Computed values

[r²SCAN] orthorhombic CuPt2O3 (#66): density = 11.44 g/cm³, energy above competing phases = 28 meV/atom, cohesive energy = 4.55 eV/atom
[r²SCAN] monoclinic Na4Hf3Ti9N16 (#6): density = 6.11 g/cm³, energy above competing phases = 45 meV/atom, cohesive energy = 6.05 eV/atom, states at Fermi level = 0.24 per eV per atom
[r²SCAN] monoclinic K2YTe3 (#10): density = 3.96 g/cm³, energy above competing phases = 42 meV/atom, cohesive energy = 3.52 eV/atom
[r²SCAN+rVV10] Cs2AgSbBr6 double perovskite (Fm-3m): density = 4.69 g/cm³, energy above competing phases = -4 meV/atom, cohesive energy = 2.88 eV/atom
[r²SCAN] Ni2Ge2Se3S (Fmm2): density = 5.28 g/cm³, energy above competing phases = 228 meV/atom, cohesive energy = 3.59 eV/atom, states at Fermi level = 0.42 per eV per atom
[r²SCAN] BaZr4Tc3Sb (P4/nmm): density = 7.31 g/cm³, energy above competing phases = 10 meV/atom, cohesive energy = 5.71 eV/atom, states at Fermi level = 0.66 per eV per atom
[r²SCAN] monoclinic Ca8Ta16O31 (#6): density = 8.83 g/cm³, energy above competing phases = 63 meV/atom, cohesive energy = 7.04 eV/atom
[r²SCAN+U] monoclinic Cu2Ni2Mo3O12 (#15): density = 4.28 g/cm³, energy above competing phases = 53 meV/atom
[r²SCAN+rVV10] monoclinic ZrSn2O4 (#14): density = 5.91 g/cm³, energy above competing phases = 54 meV/atom, cohesive energy = 5.88 eV/atom
[r²SCAN] monoclinic ordered Hf0.5Zr0.5O2 (#4): density = 7.94 g/cm³, energy above competing phases = 1 meV/atom, cohesive energy = 7.68 eV/atom
[r²SCAN] hexagonal Li2ThPt3 (#191): density = 14.02 g/cm³, energy above competing phases = 90 meV/atom, cohesive energy = 5.21 eV/atom, states at Fermi level = 0.37 per eV per atom
[r²SCAN] tetragonal CuGa3P2Se2 (#115): density = 4.87 g/cm³, energy above competing phases = 8 meV/atom, cohesive energy = 3.57 eV/atom
[r²SCAN] NaAl2O2N (P63/mmc): density = 3.77 g/cm³, energy above competing phases = 86 meV/atom, cohesive energy = 5.46 eV/atom
[SCAN] scandium aluminate perovskite (#62): density = 4.32 g/cm³ [measured: density = 4.28 g/cm³ (perovskite)]
[r²SCAN] orthorhombic YCuMg3S5 (#63): density = 3.51 g/cm³, energy above competing phases = 41 meV/atom, cohesive energy = 4.40 eV/atom
[r²SCAN] monoclinic monocalcium aluminate (#11): density = 3.63 g/cm³, energy above competing phases = -11 meV/atom, cohesive energy = 6.27 eV/atom [measured: CaAl2O4 (P21/c): density = 2.98 g/cm³ (printed as relative density)]